Computed values

r2SCAN+rVV10 predicts that cubic BN(110) with a cubic HfO2(110) overlayer has an ideal work of separation of 2.61 J m-2, a shortest interfacial contact distance of 1.53 Å and a dipole potential step across the interface of -2.49 eV.

r2SCAN+rVV10 predicts that Ag3Sn(100) with an Al(111) overlayer has an ideal work of separation of 1.60 J m-2, a shortest interfacial contact distance of 2.67 Å and a contact potential of -0.54 eV.

r2SCAN+rVV10 gives GaAs(110) with a MnIr(110) overlayer a shortest interfacial contact distance of 2.44 Å and a dipole potential step across the interface of 0.41 eV.

a dielectric-dependent hybrid + SOC gives the β-AlInxGa1−xO3 (x = 0.5)–β-(AlxGa1−x)2O3 (x = 0.25) heterointerface, (001) orientation, at the in-plane lattice constant of β-AlIn0.5Ga0.5O3 a conduction band offset (second layer relative to the first layer) of 0.141 eV, a calculated band gap of the first layer of 5.130 eV and a calculated band gap of the second layer of 5.196 eV.

r2SCAN+rVV10 with HSE06 band edges predicts that the Zn(0001)/Nb2O5(111) interface has an electron Schottky barrier of 0.52 eV.

a dielectric-dependent hybrid + SOC gives the SrZrxHf1−xO3 (x = 0.25)–SrSnO3 heterointerface, (001) orientation, at the in-plane lattice constant of SrSnO3 a valence band offset (first layer relative to the second layer) of 0.131 eV, a calculated band gap of the first layer of 6.240 eV and a calculated band gap of the second layer of 4.281 eV.

HSE06 + SOC predicts that the InxAl1−xN (x = 0.25)–In0.125Al0.25Ga0.625N heterointerface, (0001) orientation, at the in-plane lattice constant of GaN has a conduction band offset (second layer relative to the first layer) of -0.201 eV, a calculated band gap of the first layer of 3.569 eV and a calculated band gap of the second layer of 3.202 eV.

r2SCAN+rVV10 gives Ni3C(10-14) with a Ti5Si4(101) overlayer an ideal work of separation of 4.44 J m-2, a shortest interfacial contact distance of 2.19 Å and a contact potential of 0.41 eV.

r2SCAN+rVV10 with HSE06 band edges predicts that the Ti2O(10-10)/AgAlO2(10-10) interface (remark: this method failed a lab check: a barrier's change between two metals on one substrate) has an electron Schottky barrier of 0.24 eV and a hole Schottky barrier of 2.64 eV.

r²SCAN gives crystalline Ni3Al on an amorphous ZrO2 substrate, with 2 O/nm² at the interface (remark: a learned potential made the glass) a vacuum WF of the gate electrode with the dielectric removed of 4.959 eV and an unrelaxed W_sep of 2.441 J m-2.

r2SCAN+rVV10 with HSE06 band edges predicts that I4/mmm HfH2(101) on Fd-3m C(100) (remark: this method failed a lab check: a barrier's change between two metals on one substrate) has an electron Schottky barrier of 4.54 eV and a hole Schottky barrier of 0.77 eV.

r2SCAN+rVV10 predicts that Ge2As2Te5(0001) with a Ti2AlC(0001) overlayer (remark: this method failed a lab check: work of separation) has an ideal work of separation of 2.40 J m-2.

r²SCAN gives Ti in the W matrix (T = 800 K) a Gibbs free energy of grain boundary segregation of -0.013 eV, a ΔE_seg (deepest site) of -0.035 eV and a volume misfit of the solute atom of -0.501 Å3.

r2SCAN+rVV10 with HSE06 band edges gives the MnF2(110)/InGaO3(10-12) heterointerface a valence band offset (film relative to the substrate) of 1.22 eV and a conduction band offset (film relative to the substrate) of 2.74 eV.

HSE06 + SOC gives the AlxGa1−xAs (x = 0.875)–Ge heterointerface, (110) orientation, at the in-plane lattice constant of Ge (remark: this method failed a lab check: barrier for electrons) a conduction band offset (second layer relative to the first layer) of -0.075 eV.

r2SCAN+rVV10 with HSE06 band edges predicts that the Co2B(101)/Ca3SnO(110) interface (remark: this method failed a lab check: a barrier's change between two metals on one substrate) has an electron Schottky barrier of 0.72 eV and a hole Schottky barrier of -0.48 eV.

r2SCAN+rVV10 with HSE06 band edges predicts that Pca21 HfO2(110) on Amm2 BaTiO3(010) has a valence band offset (film relative to the substrate) of -0.83 eV and a conduction band offset (film relative to the substrate) of 1.70 eV.

r2SCAN with hybrid band edges gives InAlAs2 covered by amorphous MgO (remark: a learned potential made the glass; this method failed its lab check) a conduction band offset (insulator relative to the semiconductor) of 1.332 eV and a valence band offset (semiconductor relative to the insulator) of 2.968 eV.

r2SCAN with hybrid band edges predicts that GaN covered by amorphous Al0.8Si0.2O0.97N0.42 (remark: a learned potential made the glass; this method failed a lab check: barrier for electrons) has a conduction band offset (insulator relative to the semiconductor) of 2.471 eV.

r²SCAN gives largely disordered Ba3Ni on an amorphous HfO2 substrate, with 4.5 O/nm² at the interface (remark: a learned potential made the glass; this method failed its lab check) an effective gate work function φm,eff of 3.325 eV.

r2SCAN+rVV10 gives P3121 GeO2(10-10) on monolayer WSe2 (remark: this method missed its lab check) a zero-frequency relative permittivity of the film in the normal direction of 6.47.

r2SCAN+rVV10 with HSE06 band edges predicts that the ThCl4(001)/AuBr(001) heterointerface has a valence band offset (film relative to the substrate) of -1.88 eV and a conduction band offset (film relative to the substrate) of 0.70 eV.

r2SCAN+rVV10 gives Ta(100) with a triclinic HfZrO4(001) overlayer (remark: this method missed its lab check) an out-of-plane high-frequency dielectric constant of the film of 4.52.

r2SCAN with hybrid band edges predicts that AlGaAs2 covered by amorphous ZrO2 (remark: a learned potential made the glass; this method failed its lab check) has a conduction band offset (insulator relative to the semiconductor) of 0.765 eV and a valence band offset (semiconductor relative to the insulator) of 2.947 eV.